First-principles data

ZnCdTeSe in Cc | r2SCAN+rVV10 | electrons per atom (filled shells, Cd 4d): 10 | band centre from the valence band top (filled shells, Cd 4d): -8.26 eV | electrons per atom (filled shells, Zn 3d): 10 | band centre from the valence band top (filled shells, Zn 3d): -6.65 eV | electrons per atom (filled shells, Te 5s): 1.9 | band centre from the valence band top (filled shells, Te 5s): -10.87 eV
LiHf2N3 in Cmcm | DFT (r2SCAN) | computed least direct gap: 0.94 eV | computed band gap with spin-orbit coupling: 0.93 eV